Computed values

Task: estimate the r2SCAN meta-GGA result for Al<sub>2</sub>PtZr<sub>6</sub> (P-62m).
Answer: Drude plasma energy ħΩ_p 3.75 eV, root-mean-square Fermi velocity 3.42 ×10⁵ m/s, λ × ρ<sub>0</sub> 13.2 ×10⁻¹⁶ Ω m², ω<sub>p</sub>,min 2.28 eV, maximum plasma energy ħω_p 5.63 eV and resistivity × MFP along the best axis 6.60 ×10⁻¹⁶ Ω m²

Q: What does r2SCAN meta-GGA give for NiMgSc<sub>3</sub> (P2<sub>1</sub>/m)?
A: The Drude plasma energy ħΩ_p is 1.79 eV, the root-mean-square Fermi velocity is 2.00 ×10⁵ m/s, the λ × ρ<sub>0</sub> is 35.0 ×10⁻¹⁶ Ω m², the ω<sub>p</sub>,min is 1.34 eV, the maximum plasma energy ħω_p is 1.98 eV and the resistivity × MFP along the best axis is 29.6 ×10⁻¹⁶ Ω m².

Task: estimate the r2SCAN meta-GGA result for GaSb2O6 (P42/mnm).
Answer: Drude plasma energy ħΩ_p 3.02 eV, root-mean-square Fermi velocity 4.88 ×10⁵ m/s, λ × ρ<sub>0</sub> 28.7 ×10⁻¹⁶ Ω m², ω<sub>p</sub>,min 2.96 eV, maximum plasma energy ħω_p 3.04 eV and resistivity × MFP along the best axis 27.9 ×10⁻¹⁶ Ω m²

Q: What does r2SCAN meta-GGA give for Sc<sub>6</sub>SiAs<sub>2</sub>Te<sub>3</sub> (C2/m)?
A: The Drude plasma energy ħΩ_p is 3.44 eV, the root-mean-square Fermi velocity is 5.20 ×10⁵ m/s, the λ × ρ<sub>0</sub> is 22.6 ×10⁻¹⁶ Ω m², the ω<sub>p</sub>,min is 2.56 eV, the maximum plasma energy ħω_p is 3.90 eV and the resistivity × MFP along the best axis is 17.8 ×10⁻¹⁶ Ω m².

Q: What does r2SCAN meta-GGA give for Sn<sub>2</sub>Th (Cmcm)?
A: The Drude plasma energy ħΩ_p is 3.02 eV, the root-mean-square Fermi velocity is 5.26 ×10⁵ m/s, the λ × ρ<sub>0</sub> is 31.4 ×10⁻¹⁶ Ω m², the ω<sub>p</sub>,min is 2.16 eV, the maximum plasma energy ħω_p is 3.36 eV and the resistivity × MFP along the best axis is 26.5 ×10⁻¹⁶ Ω m².

Q: What does r2SCAN meta-GGA give for Au<sub>5</sub>Rh<sub>2</sub>Ba<sub>12</sub> (C2/m)?
A: The Drude plasma energy ħΩ_p is 1.52 eV, the root-mean-square Fermi velocity is 2.49 ×10⁵ m/s, the λ × ρ<sub>0</sub> is 56.7 ×10⁻¹⁶ Ω m², the ω<sub>p</sub>,min is 1.48 eV, the maximum plasma energy ħω_p is 1.56 eV and the resistivity × MFP along the best axis is 56.0 ×10⁻¹⁶ Ω m².

Q: What does r2SCAN meta-GGA give for SnCu (Pnma)?
A: The Drude plasma energy ħΩ_p is 6.90 eV, the root-mean-square Fermi velocity is 10.6 ×10⁵ m/s, the λ × ρ<sub>0</sub> is 11.5 ×10⁻¹⁶ Ω m², the ω<sub>p</sub>,min is 5.81 eV, the maximum plasma energy ħω_p is 7.63 eV and the resistivity × MFP along the best axis is 9.66 ×10⁻¹⁶ Ω m².

Q: What does r2SCAN+U give for GaMnCa<sub>2</sub>O<sub>5</sub> (Ima2)?
A: The Drude plasma energy ħΩ_p is 1.51 eV, the root-mean-square Fermi velocity is 4.18 ×10⁵ m/s, the λ × ρ<sub>0</sub> is 98.0 ×10⁻¹⁶ Ω m², the ω<sub>p</sub>,min is 1.36 eV, the maximum plasma energy ħω_p is 1.68 eV and the resistivity × MFP along the best axis is 89.4 ×10⁻¹⁶ Ω m².